{"compound": "Cu self-diffusion along the Σ3 (112)[1-10] symmetric tilt grain boundary in fcc Cu", "method": "RPBE", "remark": "the same calculation in r2SCAN missed its lab check", "energy required to form a Cu vacancy [eV]": 0.69, "Cu self-interstitial formation energy [eV]": 1.12}